hexagonal tantalum disulfide (0001) on top of rhombohedral Bi2Te2S (0001) by r2SCAN+rVV10 with HSE06 band edges (remark: this method failed a lab check: a barrier's change between two metals on one substrate) -> n-SBH 0.21 eV, p-SBH -0.08 eV
Pnma NiGe(101) on P63mc PbI2(0001) [4H polytype] by r2SCAN+rVV10 with HSE06 band edges (remark: this method failed a lab check: a barrier's change between two metals on one substrate) -> n-SBH 0.00 eV
Ir(001) on AlF3(10−10) (rhombohedral trifluoride structure) by r2SCAN+rVV10 with HSE06 band edges -> n-SBH 4.60 eV
P63/mmc CuS(0001) on Pnma BaH2(100) by r2SCAN+rVV10 with HSE06 band edges (remark: this method failed a lab check: a barrier's change between two metals on one substrate) -> n-SBH 2.71 eV, p-SBH 1.09 eV
tungsten mononitride on a 3C-SiC (110) substrate by r2SCAN with HSE06 band edges (remark: this method failed its lab check) -> n-SBH 0.30 eV; vs lab value: WN on SiC (4H): Schottky barrier for electrons = 0.91 eV (n-type, before anneal)
Ru(0001) on SiO2(111) (α-cristobalite structure) by r2SCAN+rVV10 with HSE06 band edges -> n-SBH 4.62 eV
orthorhombic copper monotelluride (001) on top of silica (110) [I-42d] by r2SCAN+rVV10 with HSE06 band edges (remark: this method failed a lab check: a barrier's change between two metals on one substrate) -> n-SBH 2.58 eV, p-SBH 5.25 eV
tetragonal HfSiS (001) on top of cubic bismuth orthosilicate (100) by r2SCAN+rVV10 with HSE06 band edges (remark: this method failed a lab check: a barrier's change between two metals on one substrate) -> n-SBH 1.84 eV
Mg5Ga2 on β-Ga2O3(001) by r2SCAN with HSE06 band edges (remark: this method failed its lab check) -> n-SBH -0.18 eV
PdSn4 on a silicon (111) substrate by r2SCAN with HSE06 band edges (remark: this method failed its lab check) -> n-SBH 0.79 eV, p-SBH 0.33 eV
NiAs-type rhodium monotelluride (10-11) on top of monoclinic Bi2Se3O10 (11-1) by r2SCAN+rVV10 with HSE06 band edges (remark: this method failed a lab check: a barrier's change between two metals on one substrate) -> n-SBH 1.50 eV
amorphous Sr0.8Ga0.2O1.1/4H-SiC heterojunction by r2SCAN with hybrid band edges (remark: a learned potential made the glass; this method failed a lab check: barrier for electrons) -> CBO (insulator relative to the semiconductor) -0.054 eV
orthorhombic FeAl3Si2 (001) on top of orthorhombic bismuth indate (110) by r2SCAN+rVV10 with HSE06 band edges (remark: this method failed a lab check: a barrier's change between two metals on one substrate) -> n-SBH 0.88 eV
trigonal Co2AlSi2 (01-11) on top of rhombohedral GST124 (0001) by r2SCAN+rVV10 with HSE06 band edges (remark: this method failed a lab check: a barrier's change between two metals on one substrate) -> n-SBH 0.06 eV, p-SBH 0.07 eV
cubic LiZn (111) on top of monoclinic bismuth oxide (010) by r2SCAN+rVV10 with HSE06 band edges (remark: this method failed a lab check: a barrier's change between two metals on one substrate) -> n-SBH 1.23 eV
amorphous Ti0.9Mg0.1O1.9/4H-SiC heterojunction by r2SCAN with hybrid band edges (remark: a learned potential made the glass; this method failed a lab check: barrier for electrons) -> CBO (insulator relative to the semiconductor) -0.378 eV
monolayer Bi2Te3 on Ag(110) by r2SCAN+rVV10 with HSE06 band edges (remark: this method failed a lab check: a barrier's change between two contacts, against spectra) -> n-SBH -0.989 eV, p-SBH 1.427 eV
trigonal Co2AlSi2 (01-11) on top of tetragonal PZT 50/50 (110) [perovskite (100)] by r2SCAN+rVV10 with HSE06 band edges (remark: this method failed a lab check: a barrier's change between two metals on one substrate) -> n-SBH 0.19 eV
monoclinic Ni3Sn4 (001) on top of cubic gallium antimonide (100) by r2SCAN+rVV10 with HSE06 band edges (remark: this method failed a lab check: a barrier's change between two metals on one substrate) -> n-SBH 0.59 eV, p-SBH 0.02 eV
Cr3Ge on AlGaAs2(001) by r2SCAN with HSE06 band edges (remark: this method failed its lab check) -> n-SBH 1.07 eV, p-SBH 0.67 eV
orthorhombic dimolybdenum carbide (010) on top of mullite-type Bi2Al4O9 (001) by r2SCAN+rVV10 with HSE06 band edges (remark: this method failed a lab check: a barrier's change between two metals on one substrate) -> n-SBH 1.19 eV, p-SBH 2.62 eV
C49 hafnium digermanide (010) on top of orthorhombic Bi2GeO5 (100) by r2SCAN+rVV10 with HSE06 band edges (remark: this method failed a lab check: a barrier's change between two metals on one substrate) -> n-SBH 0.66 eV
Mo on AlGaAs2(110) by r2SCAN with HSE06 band edges (remark: this method failed a lab check: a barrier's change between two contacts on one III–V crystal; this method failed a lab check: a barrier's change between two nitrides or other such compounds on Si or Ge) -> n-SBH 0.74 eV
orthorhombic Cu3Sn (100) on top of orthorhombic iron diselenide (010) by r2SCAN+rVV10 with HSE06 band edges (remark: this method failed a lab check: a barrier's change between two metals on one substrate) -> n-SBH 0.99 eV, p-SBH 0.57 eV
platinum (111) on top of lanthanum indate (010) by r2SCAN+rVV10 with HSE06 band edges -> n-SBH 2.42 eV
Pm-3m NdB6(111) on I4/mcm TlInSe2(110) by r2SCAN+rVV10 with HSE06 band edges (remark: this method failed a lab check: a barrier's change between two metals on one substrate; 4f levels left out) -> n-SBH 0.17 eV
iridium oxide on a CdZnTe2 (001) substrate by r2SCAN with HSE06 band edges (remark: this method failed a lab check: a barrier's change between two contacts on one III–V crystal; this method failed a lab check: a barrier's change between two nitrides or other such compounds on Si or Ge) -> n-SBH 1.06 eV, p-SBH 0.42 eV
copper diselenide on a 3C-SiC (001) substrate by r2SCAN with HSE06 band edges (remark: this method failed its lab check) -> n-SBH 0.21 eV
I4/mmm SrGa4(101) on R-3m GeSb2Te4(0001) by r2SCAN+rVV10 with HSE06 band edges (remark: this method failed a lab check: a barrier's change between two metals on one substrate) -> n-SBH 0.00 eV, p-SBH 0.13 eV
monolayer BiOCl on Pt(111) by r2SCAN+rVV10 with HSE06 band edges (remark: this method failed a lab check: a barrier's change between two contacts, against spectra) -> n-SBH 0.441 eV
Fddd TiGe2(010) on Pnma PbCl2(001) by r2SCAN+rVV10 with HSE06 band edges (remark: this method failed a lab check: a barrier's change between two metals on one substrate) -> n-SBH 0.63 eV
rhombohedral arsenic (0001) on top of hexagonal zinc sulfide (0001)A [4H polytype] by r2SCAN+rVV10 with HSE06 band edges (remark: this method failed a lab check: a barrier's change between two metals on one substrate) -> n-SBH 2.27 eV, p-SBH 1.17 eV